## α-cristobalite SiO2(101) with 2.4 OSiMe3 and 2.4 OH per nm², band of the Si-O stretch of OH bonded to Si (mixed with the motion of the slab's own bonds; one mode per cell) at the reacting site before the step O-H* + SiMe3(NMe2) → O-SiMe3* + HNMe2, 1.6 nm² cell
rev-vdW-DF2 results
remark: such values missed their lab check in r2SCAN+rVV10; one of several forms of this termination
band position (harmonic approximation): 928 1/cm